When the 12 In atoms in amorphous ternary oxide containing indium and gallium in a mole ratio of 1 to 5 (sample 8, generated by quenching, no defect introduced) is calculated with r2SCAN with semicore states (remark: such values missed their lab check, which had only other elements; a learned potential made the glass), the mean abs(C_Q) of In-115 over all sites is 241 MHz, the site-averaged magnitude of the ¹¹⁵In NMR quadrupolar coupling C_Q (5 sites with 5 O in the first coordination shell) is 248 MHz and the site-averaged magnitude of the ¹¹⁵In NMR quadrupolar coupling C_Q (6 sites with 6 O in the first coordination shell) is 234 MHz.

We ran r2SCAN with semicore states on amorphous indium gallium zinc oxide with an atomic ratio of In:Ga:Zn = 1:4:1 (defect-free) (remark: such values missed their lab check, which had only other elements; a learned potential made the glass) and found that its per-sample mean magnitude of the ¹¹⁵In nuclear quadrupole coupling constant C_Q, averaged across 8 quenched samples is 217 MHz, its lower end of the range of mean ¹¹⁵In C_Q magnitudes across 8 quenched samples is 185 MHz, its mean ¹¹⁵In NQCC magnitude (C_Q, highest of 8 quenched configurations) is 245 MHz and its 1σ configurational spread of the mean ¹¹⁵In quadrupole coupling magnitude C_Q among 8 quenched configurations is 21 MHz.